Task: estimate the DFT-PBE result for Ba2ZrNbO6 (space group P4/mmm) (started as P4mm).
Answer: density 6.329 g/cm³, mean distance to the nearest neighbour 2.243 Å, lattice constant a 4.172 Å, lattice constant c 8.362 Å and shortest distance from Nb to another atom 2.041 Å

Task: estimate the DFT-PBEsol result for HfTi2Mo3N6 (space group P3m1) (-1.6% equibiaxial strain in (0001)).
Answer: volume 9.8 Å³ per atom